First-principles data

formula, symmetry, case, theory, surface formation energy [J/m²]
intermetallic ScAgZnAl, "F-43m, No. 216", "(110)-oriented surface, 6.8 Å thick layer", GGA-PBEsol, 1.34
Hf3Zr2N4, C2/m, "(110) surface, 12.1 Å film", SevenNet-l3i5 (machine-learned potential), 1.82